Within rVV10, monoclinic CuCd(SeO₃)₂ in P2₁/c is found to have a site-resolved spin magnetic moment of Cu of 0.59 μ_B. Within HSE06, Tl2Ba2CaCu2O8 in I4/mmm is found to have a site-resolved spin magnetic moment of Cu of 0.65 μ_B.